First-principles data

Task: estimate the transition-state theory on rev-vdW-DF2//r2SCAN+rVV10 result for the reaction MoOCl3* + H2 → MoHOCl2* + HCl on OH-terminated a-HfO₂ (6.7 groups/nm²) with MoOCl₄ dissociatively chemisorbed as MoOCl₃* + Cl* (1.19 nm² supercell, gas pressure 10 Pa) (remark: not checked against measurements; one patch of a glass that a learned potential made; other bonds change too; the precursor's own reaction is doubtful; the reference surface relaxed to a lower form).
Answer: k_B T² d ln k_des/dT for the gaseous product at 250 °C 0.22 eV and log10 k_des (k_des in s⁻¹) for the gaseous product at 250 °C 12.9

Task: estimate the transition-state theory on rev-vdW-DF2//r2SCAN+rVV10 result for the reaction C5H9O2* + H* → tBuCOOH at a full inhibitor layer of pivalic acid (bound by tBuCOOH + OH* → C5H9O2* + H2O; 2.8 per nm²) on amorphous SiO₂ surface with an OH density of 4.1 nm⁻² (1.45 nm² supercell) (remark: r2SCAN+rVV10 missed its lab check on layers' densities and losses; one patch of a glass that a learned potential made; the slab has a lower form; with estimated vibrations).
Answer: k_B T² d ln k_des/dT for the gaseous product at 250 °C 0.65 eV and log10 k_des (k_des in s⁻¹) for the gaseous product at 250 °C 10.6

Q: What does transition-state theory on r2SCAN+rVV10 give for the reaction O-H* + HfI4 → O-HfI3* + HI on β-Si₃N₄(0001) surface terminated with 6.0 OH nm⁻² and 6.0 NH nm⁻² (1.50 nm² supercell, gas pressure 10 Pa) (remark: not checked against measurements; the slab has a lower form)?
A: The k_B T² d ln k_des/dT for the gaseous product at 250 °C is 0.34 eV, the log10 of the pre-exponential factor for product desorption in s⁻¹ at 250 °C is 14.6 and the log10 k_des (k_des in s⁻¹) for the gaseous product at 250 °C is 11.4.